Simulation summary

r2SCAN+rVV10 with HSE06 band edges gives the orthorhombic Ba3P4(100)/monoclinic AlNbO4(001) interface a band offset VBM(Ba3P4) − VBM(AlNbO4) of 3.70 eV and a band offset CBM(Ba3P4) − CBM(AlNbO4) of -0.347 eV.

r2SCAN+rVV10 with HSE06 band edges predicts that the tetragonal Ga2AsP(100) [zincblende (110)]/orthorhombic SrN6(001) interface has a band offset VBM(Ga2AsP) − VBM(SrN6) of 2.55 eV and a band offset CBM(Ga2AsP) − CBM(SrN6) of -0.601 eV.

r2SCAN+rVV10 with HSE06 band edges gives the trigonal HfS2(0001)/monoclinic Lu2Si2O7(010) interface a band offset VBM(HfS2) − VBM(Lu2Si2O7) of -0.268 eV and a band offset CBM(HfS2) − CBM(Lu2Si2O7) of -5.15 eV.

r2SCAN+rVV10 with HSE06 band edges predicts that the tetragonal CuPN2(100)/cubic CuI(111)A interface, fit 3 has a band offset VBM(CuPN2) − VBM(CuI) of -0.611 eV and a band offset CBM(CuPN2) − CBM(CuI) of 0.122 eV.

r2SCAN+rVV10 with HSE06 band edges predicts that the cubic GaP(110)/monoclinic LaTaO4(100) interface has a band offset VBM(GaP) − VBM(LaTaO4) of 3.22 eV and a band offset CBM(GaP) − CBM(LaTaO4) of 0.431 eV.

r2SCAN+rVV10 with HSE06 band edges gives the cubic ZnGa2O4(111)/tetragonal SrAu2O4(100) interface a band offset VBM(ZnGa2O4) − VBM(SrAu2O4) of -0.941 eV and a band offset CBM(ZnGa2O4) − CBM(SrAu2O4) of 0.349 eV.

r2SCAN+rVV10 with HSE06 band edges gives the tetragonal AlInP2(100) [zincblende (110)]/cubic InP(100) interface, fit 2 a band offset VBM(AlInP2) − VBM(InP) of -0.0830 eV and a band offset CBM(AlInP2) − CBM(InP) of 0.722 eV.

r2SCAN+rVV10 with HSE06 band edges predicts that the SiO2(001) (I-42d)/tetragonal Ca4Bi2O(001) interface has a band offset VBM(SiO2) − VBM(Ca4Bi2O) of -5.69 eV and a band offset CBM(SiO2) − CBM(Ca4Bi2O) of 1.21 eV.

r2SCAN+rVV10 with HSE06 band edges predicts that the rhombohedral KTbS2(10-14)/cubic InP(110) interface (remark: 4f levels left out) has a band offset VBM(KTbS2) − VBM(InP) of -1.32 eV and a band offset CBM(KTbS2) − CBM(InP) of 0.442 eV.

r2SCAN+rVV10 with HSE06 band edges gives Pc Ag2ZnSiO4(010) on Pnma GeS(001) a band offset VBM(Ag2ZnSiO4) − VBM(GeS) of -1.80 eV and a band offset CBM(Ag2ZnSiO4) − CBM(GeS) of -1.31 eV.

r2SCAN+rVV10 with HSE06 band edges gives the rhombohedral KLaO2(0001)/trigonal HfS2(0001) interface a band offset VBM(KLaO2) − VBM(HfS2) of 0.894 eV and a band offset CBM(KLaO2) − CBM(HfS2) of 4.18 eV.

r2SCAN+rVV10 with HSE06 band edges gives the tetragonal AgAuF4(112)/cubic Ge(111) interface a band offset VBM(AgAuF4) − VBM(Ge) of -1.82 eV and a band offset CBM(AgAuF4) − CBM(Ge) of -0.192 eV.

r2SCAN+rVV10 with HSE06 band edges predicts that Fm-3m K2O(110) on Cc Cu2GeSe3(010), fit 2 has a band offset VBM(K2O) − VBM(Cu2GeSe3) of -0.694 eV and a band offset CBM(K2O) − CBM(Cu2GeSe3) of 2.04 eV.

r2SCAN+rVV10 with HSE06 band edges gives the hexagonal Ca5P3O12F(11-20)/monoclinic Ba3P14(011) interface a band offset VBM(Ca5P3O12F) − VBM(Ba3P14) of -2.90 eV and a band offset CBM(Ca5P3O12F) − CBM(Ba3P14) of 2.21 eV.

r2SCAN+rVV10 with HSE06 band edges gives the trigonal Nd2O3(0001)/hexagonal MoTe2(0001) interface (remark: 4f levels left out) a band offset VBM(Nd2O3) − VBM(MoTe2) of -1.09 eV and a band offset CBM(Nd2O3) − CBM(MoTe2) of 2.97 eV.

r2SCAN+rVV10 with HSE06 band edges predicts that P-4m2 InGaAs2(112) [zincblende (110)] on P63/mmc MoSe2(0001) has a band offset VBM(InGaAs2) − VBM(MoSe2) of 0.352 eV and a band offset CBM(InGaAs2) − CBM(MoSe2) of -0.490 eV.

r2SCAN+rVV10 with HSE06 band edges predicts that the tetragonal SrTiN2(001)/orthorhombic Sb2Se3(100) interface has a band offset VBM(SrTiN2) − VBM(Sb2Se3) of 0.900 eV and a band offset CBM(SrTiN2) − CBM(Sb2Se3) of 1.48 eV.

r2SCAN+rVV10 with HSE06 band edges predicts that the hexagonal InN(11-20)/cubic AlAs(110) interface has a band offset VBM(InN) − VBM(AlAs) of -0.902 eV and a band offset CBM(InN) − CBM(AlAs) of -2.20 eV.

r2SCAN+rVV10 with HSE06 band edges gives the rhombohedral CaCN2(01-12)/tetragonal HfSiO4(101) interface a band offset VBM(CaCN2) − VBM(HfSiO4) of 1.70 eV and a band offset CBM(CaCN2) − CBM(HfSiO4) of -0.737 eV.

r2SCAN+rVV10 with HSE06 band edges predicts that the tetragonal AlGaAs2(100) [zincblende (110)]/hexagonal InN(11-20) interface has a band offset VBM(AlGaAs2) − VBM(InN) of 1.03 eV and a band offset CBM(AlGaAs2) − CBM(InN) of 2.10 eV.

r2SCAN+rVV10 with HSE06 band edges gives the tetragonal ThOSe(001)/cubic SrTiO3(100) interface a band offset VBM(ThOSe) − VBM(SrTiO3) of 0.214 eV and a band offset CBM(ThOSe) − CBM(SrTiO3) of -1.81 eV.

r2SCAN+rVV10 with HSE06 band edges predicts that the orthorhombic SiS2(010)/rhombohedral GeTe(11-20) interface has a band offset VBM(SiS2) − VBM(GeTe) of -2.20 eV and a band offset CBM(SiS2) − CBM(GeTe) of 0.973 eV.

r2SCAN+rVV10 with HSE06 band edges gives the TiO2(110) (P42/mnm)/tetragonal CdZnTe2(100) [zincblende (110)] interface a band offset VBM(TiO2) − VBM(CdZnTe2) of -2.72 eV and a band offset CBM(TiO2) − CBM(CdZnTe2) of -0.870 eV.

r2SCAN+rVV10 with HSE06 band edges predicts that the rhombohedral CuInO2(11-20)/cubic SrTiO3(110) interface has a band offset VBM(CuInO2) − VBM(SrTiO3) of 1.78 eV and a band offset CBM(CuInO2) − CBM(SrTiO3) of 0.133 eV.